Na3LiPa2Te6 (space group C2/m)
functional: DFT-HSE06
calculated minimum direct band gap: 2.25 eV

RbLaMgBr6 (space group P-31c)
functional: DFT-HSE06
calculated minimum direct band gap: 5.48 eV
calculated fundamental gap including spin–orbit effects: 5.34 eV
calculated direct band gap with SOC: 5.34 eV

Ca5Sn3S11 (space group P-1)
functional: DFT-HSE06
calculated minimum direct band gap: 3.05 eV
calculated fundamental gap including spin–orbit effects: 3.05 eV
calculated direct band gap with SOC: 3.05 eV

Li4GeIrO6 (space group C2)
functional: DFT-HSE06
calculated minimum direct band gap: 1.60 eV

bismuth ferrite (BiFeO3) (space group Pm)
functional: DFT-HSE06
calculated minimum direct band gap: 3.50 eV
calculated fundamental gap including spin–orbit effects: 2.81 eV

K3Na3NiF8 (space group R-3m)
functional: DFT-HSE06
calculated minimum direct band gap: 6.30 eV

Ag2MnGeS4 (space group I-42m)
functional: DFT-HSE06
calculated minimum direct band gap: 1.94 eV

Sr2GeSe2S2 (space group P2_1/m)
functional: DFT-HSE06
calculated minimum direct band gap: 2.63 eV
calculated fundamental gap including spin–orbit effects: 2.56 eV

ZrFeIrAl (space group F-43m)
functional: DFT-HSE06
calculated minimum direct band gap: 1.65 eV
calculated fundamental gap including spin–orbit effects: 1.52 eV
calculated direct band gap with SOC: 1.56 eV

Na2TlAgCl6 (space group R3)
functional: DFT-HSE06
calculated minimum direct band gap: 1.99 eV
calculated fundamental gap including spin–orbit effects: 1.97 eV
calculated direct band gap with SOC: 1.97 eV

MnTh2Se5 (space group C2/c)
functional: DFT-HSE06
calculated minimum direct band gap: 2.31 eV
calculated fundamental gap including spin–orbit effects: 1.76 eV

ZnSnP4O12 (space group C2/c)
functional: DFT-HSE06
calculated minimum direct band gap: 5.36 eV
calculated fundamental gap including spin–orbit effects: 5.21 eV
calculated direct band gap with SOC: 5.29 eV

EuZnAsH (space group P3m1)
functional: DFT-HSE06
calculated minimum direct band gap: 1.38 eV

(H3O)K2UO2(C2O4)2(HSeO3)·H2O (space group P-1)
functional: r²SCAN+U
calculated minimum direct band gap: 2.59 eV
calculated fundamental gap including spin–orbit effects: 2.39 eV
calculated direct band gap with SOC: 2.39 eV

Rb2CeUO6 (space group Fm-3m)
functional: DFT-HSE06
calculated minimum direct band gap: 3.63 eV
calculated fundamental gap including spin–orbit effects: 3.07 eV
calculated direct band gap with SOC: 3.07 eV

LiB5O7(OH)2 (space group P21/c)
functional: DFT-HSE06
calculated minimum direct band gap: 7.97 eV
calculated fundamental gap including spin–orbit effects: 7.97 eV